We ran r2SCAN on WC [P-6m2] (WC-type structure, in shear on (11-22) along [-1-123], other stresses relaxed) and found that its shortest W-C distance (among the unstrained crystal's neighbours, at the highest stress) is 2.16 Å and its longest W-C distance (among the unstrained crystal's neighbours, at the highest stress) is 2.36 Å.